Simulation summary

Task: estimate the MACE-MPA-0 (machine-learned potential) result for TiHf₂Mg₂ (space group I4/mmm).
Answer: bulk modulus B 66 GPa